DFT results

With SOGGA, we obtain for the Ca(Ti) defect in Cr3Si-type Ti3Pt (1 in every 24 substituted) (remark: doubtful: it includes the strain energy of another functional's geometry) an energy of substitution of 2.85 eV.

With r²SCAN+SOC, we obtain for Zr substituting for Y (next to 3 Bi, 2 Ga and 10 Y) in Y10Ga3Bi3 in P-62m (1 in 20) (remark: doubtful: it includes the strain energy of another functional's geometry) an energy of substitution of 0.93 eV.

With BEEF-vdW, we obtain for In substituting for Zn in Mg3Y3AgCuZn in P3 (1 in 6) (remark: doubtful: it includes the strain energy of another functional's geometry) an energy of substitution of -0.17 eV.

With r²SCAN+D3(BJ)-ATM, we obtain for Mg substituting for Zr in ZrS3 in P21/m (1 in 8) an energy of substitution of 4.25 eV.

With r²SCAN+D3(BJ)-ATM, we obtain for the Bi(S) defect (site 2 of 3) in La3CuSiS7 in P63 (1 in every 14 substituted) (remark: doubtful: it includes the strain energy of another functional's geometry) an energy of substitution of 4.54 eV.

With PET-OMat-S+D3(BJ) (machine-learned potential), we obtain for Bi substituting for Sn in Sn2GeS2Se4 in C2/m (1 in 6) an energy of substitution of 1.06 eV.

With LDA, we obtain for Al substituting for In in phi-AgIn2 in I4/mcm (1 in 16) (remark: doubtful: it includes the strain energy of another functional's geometry) an energy of substitution of 0.22 eV.

With HSE06, we obtain for the Au(Co) defect (12-fold site) in Ti4Co7Ge3Si3 in R3m (1 in every 14 substituted) (remark: doubtful: the cells may differ in a second way, such as a distortion that only some of them made, so their differences needn't come from the stated change) an energy of substitution of 1.56 eV.

Calculations on the Ir(Co) defect in Co2NiAgAl4 in C2/m (1 in every 8 substituted) with LDA (remark: doubtful: it includes the strain energy of another functional's geometry) yield an energy of substitution of -0.58 eV.

With HSE06, we obtain for Cl substituting for Te in ScSbTe in I4/mmm (1 in 10) (remark: doubtful) an energy of substitution of -0.80 eV.

Calculations on the Zr(Ag) defect (5-fold site) in Ag6SiSO8 in I41/amd (1 in every 12 substituted) with r²SCAN+D3(BJ) yield an energy of substitution of -4.36 eV.

With HSE06, we obtain for the Si(C) defect in Ta3CN2 in P-6m2 (1 in every 8 substituted) an energy of substitution of 3.85 eV.

Calculations on Ge substituting for P (6-fold site) in Ca3Al2P4 in C2/c (1 in 16) with r²SCAN+rVV10 yield an energy of substitution of 2.56 eV.

With r²SCAN+rVV10, we obtain for the Ca(La) defect in LaSbP2 in Cm (1 in every 9 substituted) an energy of substitution of 1.52 eV.

Calculations on the N(C) defect (next to 4 Ge) in Ge6Si5C3 in Cm (1 in every 6 substituted) with r2SCAN yield an energy of substitution of -0.11 eV.

Calculations on Sn substituting for Al (site 1 of 2) in Al4Hf2ZrC6 in R-3m (1 in 16) with r2SCAN yield an energy of substitution of 2.16 eV.

With MACE-MPA-0 (machine-learned potential), we obtain for the Ti(Sc) defect (next to 5 Cl and 1 Co) in Sc7CoCl12 in R-3 (1 in every 14 substituted) an energy of substitution of 1.26 eV.

Calculations on a vanadium atom occupying a Ru lattice site in Ba2LaRuO6 in R-3 (1 in every 4 substituted) with r²SCAN+rVV10 (remark: not the ground state) yield an energy of substitution of -4.49 eV.

Calculations on the W(Mn) defect in L12 MnNi3 in Pm-3m (1 in every 8 substituted) with PET-OMat-S (machine-learned potential) yield an energy of substitution of 0.00 eV.

Calculations on the B(C) defect (site 4 of 6) in Sn2Si5C6Ge in R3m (1 in every 18 substituted) with HSE06 yield an energy of substitution of -0.62 eV.

Calculations on the W(V) defect (13-fold site) in V3Pd2 in I4/mmm (1 in every 15 substituted) with r2SCAN yield an energy of substitution of 0.56 eV.

With r²SCAN+D3(BJ), we obtain for the Al(In) defect in Bi2Te3-type In2Te3 (1 in every 14 substituted) (remark: doubtful: it includes the strain energy of another functional's geometry) an energy of substitution of -0.06 eV.

Calculations on the Mn(Cd) defect (site 4 of 7) in Cd7SSe2Te4 in Cm (1 in every 14 substituted) with r²SCAN+rVV10 yield an energy of substitution of -0.33 eV.

With HSE06, we obtain for Ga substituting for Al in Zr2ZnAl in I4/mmm (1 in 8) an energy of substitution of -0.28 eV.

Calculations on the Bi(Ag) defect in Ag3NO3Se in R3c (1 in every 12 substituted) with HSE06 yield an energy of substitution of 0.80 eV.

Calculations on the Al(Ge) defect in Sr2Cu3Ga4Ge in P-4m2 (1 in every 4 substituted) with PBEsol yield an energy of substitution of -0.06 eV.

Calculations on the Al(In) defect in Ba5InSi2 in Fmmm (1 in every 4 substituted) with PET-MAD-S 1.6 (machine-learned potential) yield an energy of substitution of 0.93 eV.

With HSE06, we obtain for Pd substituting for Cu in SrCuAs in P63/mmc (1 in 8) (remark: doubtful: it includes the strain energy of another functional's geometry) an energy of substitution of -0.55 eV.

Calculations on the In(Zn) defect in Mg4Au2Zn in R-3m (1 in every 7 substituted) with r2SCAN yield an energy of substitution of 0.17 eV.

Calculations on the Sn(Al) defect (15-fold site) in Fe3Al2Si3 in P-1 (1 in every 8 substituted) with GAM yield an energy of substitution of 1.30 eV.

With rMS-RPBEl, we obtain for the Pb(Al) defect in CoGa4Al in I4/mcm (1 in every 4 substituted) (remark: doubtful: it includes the strain energy of another functional's geometry) an energy of substitution of 1.53 eV.

With HSE06, we obtain for Ag substituting for Mg in MgO in Fm-3m (1 in 16) (remark: doubtful: it includes the strain energy of another functional's geometry) an energy of substitution of 7.47 eV.